DFT results

We ran r2SCAN+U+rVV10 on monoclinic CrH2Br6 (space group C2/c) and found that its average QTAIM atomic volume of Cr is 10.0 Å^3, its average QTAIM atomic volume of H is 5.6 Å^3 and its average QTAIM atomic volume of Br is 35.8 Å^3. When tetragonal La2YCoSn (space group P4/mmm) is calculated with r2SCAN, the Fermi-level DOS including spin-orbit effects is 0.52 per eV per atom. When hexagonal Y5Sc (space group P-62m) is calculated with r2SCAN, the free-carrier plasma frequency is 2.54 eV, the RMS Fermi velocity is 3.30 ×10⁵ m/s, the product of resistivity and mean free path is 26.4 ×10⁻¹⁶ Ω m², the lowest plasma frequency ωp is 2.00 eV, the largest principal value of ωp is 3.37 eV and the ρλ along the most favorable axis is 15.4 ×10⁻¹⁶ Ω m². When rhombohedral Sc4PdZn2In (space group R-3m) is calculated with r2SCAN, the absolute value of the nuclear quadrupole coupling constant of zinc is 1.71 MHz, the highest ν_NQR(Zn) is 0.513 MHz, the principal component of the electric field gradient at the indium site is -3.05 ×10²¹ V/m², the In-site field-gradient asymmetry parameter is 0.00, the absolute value of the nuclear quadrupole coupling constant of indium is 56.9 MHz and the highest ν_NQR(In) is 9.48 MHz.